Calculated properties

Hf2TaS4Se2 [P-1] by HSE06+D3(BJ) -> density of states N(E) averaged over approximately EF ± 0.4 eV 0.220 states/eV per atom
tetragonal La2NiAu3Ge4 [P-4m2, No. 115], neutral germanium vacancy (V_Ge) (site 1 of 3), 30-site supercell by HSE06 -> density of states N(E) averaged over approximately EF ± 0.4 eV 0.378 states/eV per atom
Mn2Ge [I4/mmm] by HSE06 -> density of states N(E) averaged over approximately EF ± 0.4 eV 0.317 states/eV per atom, spin polarization around the Fermi energy -6.13 %, largest single-site spin moment (m_max) 4.427 Bohr magnetons
tetragonal CoIn6 [P4/mmm, No. 123], indium-site gallium (Ga_In) (site 1 of 3), 1 of 24 replaced by vdW-DF3-opt2 -> density of states N(E) averaged over approximately EF ± 0.4 eV 0.612 states/eV per atom
monoclinic Y4SnPTe2 [P2/m, No. 10], neutral tellurium vacancy (V_Te) (site 1 of 2), 32-site supercell by r²SCAN+SOC -> density of states N(E) averaged over approximately EF ± 0.4 eV 0.383 states/eV per atom
HfIr3B4 [P-3] by rev-vdW-DF2 -> density of states N(E) averaged over approximately EF ± 0.4 eV 0.255 states/eV per atom
monoclinic ScTaS4 [P2/m, No. 10], sulfur-site phosphorus (P_S) (next to 2 Sc and 1 Ta), 1 of 16 replaced by rev-vdW-DF2 -> density of states N(E) averaged over approximately EF ± 0.4 eV 0.250 states/eV per atom
Hf5Te4 [I4/m], Se substituting for Te, 1 in 12 by PBEsol -> density of states N(E) averaged over approximately EF ± 0.4 eV 0.549 states/eV per atom
cubic Ni3AuC [Pm-3m, No. 221], gold-site gallium (Ga_Au), 1 of 8 replaced by r2SCAN -> density of states N(E) averaged over approximately EF ± 0.4 eV 0.724 states/eV per atom, spin polarization around the Fermi energy -9.93 %, largest single-site spin moment (m_max) 0.175 Bohr magnetons
body-centered tetragonal In by rMS-RPBEl -> density of states N(E) averaged over approximately EF ± 0.4 eV 0.406 states/eV per atom
tetragonal Ti2Pd9Al [P4/mmm, No. 123], aluminum-site zinc (Zn_Al), 1 of 4 replaced by PBEsol -> density of states N(E) averaged over approximately EF ± 0.4 eV 0.520 states/eV per atom
tetragonal ZrIrPt2 [P4/mmm, No. 123] by HSE06 -> density of states N(E) averaged over approximately EF ± 0.4 eV 0.448 states/eV per atom